## W3MoS3Se5 (Pm), Nb substituting for Mo, 1 in 4
r2SCAN+rVV10 results
substitutional energy: -0.76 eV

## Co$_{3}$Si (Cmcm, No. 63), (010) surface, thickness t = 3.7 Å
DFT (LDA) results
remark: doubtful
net magnetic moment μ: 0.95 μ_B/atom

## Ta$_{5}$CN$_{4}$ (P$\bar{6}$m2, No. 187)
DFT-HSE06 results
electronic DOS in a window of about ±0.4 eV centered on the Fermi energy: 0.234 states/eV per atom

## SrPdP (P2$_{1}$3, No. 198), Co$_{Pd}$, 1/8 substitution
PET-OMat-S (machine-learned potential) results
substitutional energy: 0.68 eV

## PdNb2S6 (C2/m)
DFT-r2SCAN results
electronic DOS in a window of about ±0.4 eV centered on the Fermi energy: 0.135 states/eV per atom

## chromium aluminium carbide (R3m, No. 160)
DFT-HSE06 results
calculated electronic band gap: 0.00 eV
expt.: Cr2AlC (MAX phase): band gap = 0 eV (metallic, no gap)

## Sr$_{8}$Te$_{3}$Se$_{3}$ (C2/m, No. 12)
DFT-HSE06 results
remark: doubtful: it includes the strain energy of another functional's geometry
E$_{f}$: -1.74 eV/atom

## Pt$_{5}$Zn$_{6}$ (Immm, No. 71), neutral Va$_{Zn}$ (13-fold site), cell size N$_{atoms}$ = 33
DFT-r2SCAN results
mean outward relaxation of the nearest neighbours around the defect: -0.032 Å
maximum atomic displacement in the host lattice: 0.088 Å